According to RPA@PBEsol, cubic SnCoPd2 (F-43m) (remark: doubtful: it includes the strain energy of another functional's geometry) has a formation energy of -0.25 eV/atom.

At the vdW-DF-cx level, orthorhombic RuB2 (ruthenium diboride) (Pmmn) (remark: doubtful: it includes the strain energy of another functional's geometry) shows a formation energy of -0.29 eV/atom.

At the SevenNet-l3i5 (machine-learned potential) level, cubic TaYMgBaO6 (F-43m) shows a formation energy of -2.88 eV/atom.

At the DFT-LDA level, monoclinic VLiPO5 (C2/m) (remark: doubtful: it includes the strain energy of another functional's geometry) shows a formation energy of -2.50 eV/atom.

According to DFT (r2SCAN), orthorhombic Zn2HgSeTe2 (C222) has a formation energy of -0.35 eV/atom.

According to SevenNet-l3i5 (machine-learned potential), In7N3Sb2As2 (P1) has a formation energy of 0.09 eV/atom.

At the DFT (PBEsol) level, monoclinic Hg3PI3 (Pm) shows a formation energy of -0.31 eV/atom.

According to mBEEF, Ti2Co8Zn3InGa2 (I4/mmm) (remark: doubtful: it includes the strain energy of another functional's geometry) has a formation energy of -0.22 eV/atom.

At the SCAN level, hexagonal TaLiO2 (P-6m2) (remark: doubtful: it includes the strain energy of another functional's geometry) shows a formation energy of -1.95 eV/atom.

According to DFT (PBEsol), Zn2SnSiAs4 (Ama2) has a formation energy of -0.10 eV/atom.

According to PET-MAD-S 1.6 (machine-learned potential), monoclinic Sn2In3Cu2 (C2/m) has a formation energy of 0.09 eV/atom.

At the DFT (r2SCAN) level, tetragonal MnNd2O4 (I4/mmm) shows a formation energy of -3.05 eV/atom.

According to DFT (r2SCAN), triclinic AuSc3O6 (P-1) (remark: doubtful: it includes the strain energy of another functional's geometry) has a formation energy of -2.95 eV/atom.

At the OFR2 level, tetragonal Pd4Sr2Si3 (I-4m2) (remark: doubtful: it includes the strain energy of another functional's geometry) shows a formation energy of -0.67 eV/atom.

At the hybrid DFT (HSE06) level, tetragonal Cs2TeAt6 (I4/mmm) shows a formation energy of -1.13 eV/atom.

At the DFT (PBEsol) level, tetragonal InCuPb2O3S (P4/nmm) shows a formation energy of -0.93 eV/atom.

According to DFT (PBEsol), orthorhombic Ta2Sn3Zr3N2 (Fmmm) has a formation energy of -0.20 eV/atom.

At the MACE-MPA-0 (machine-learned potential) level, trigonal VSiC2 (P3m1) shows a formation energy of -0.04 eV/atom.

At the DFT (PBEsol) level, cubic RhHfLiGe (F-43m) shows a formation energy of -0.76 eV/atom.

At the DFT (PBEsol) level, SrZnYTaO6 (F-43m) shows a formation energy of -2.66 eV/atom.

At the rSCAN level, P3Cl14Br (I4/m) (remark: doubtful: it includes the strain energy of another functional's geometry) shows a formation energy of -0.72 eV/atom.

At the MACE-MPA-0 (machine-learned potential) level, Cd4HgS3Te2 (Cm) shows a formation energy of -0.48 eV/atom.

According to LAK, trigonal FeNaCs2I6 (P-3m1) (remark: doubtful: it includes the strain energy of another functional's geometry) has a formation energy of -1.30 eV/atom.

According to r²SCAN-L, SnMo2S8 (C2/m) (remark: doubtful: it includes the strain energy of another functional's geometry) has a formation energy of -0.30 eV/atom.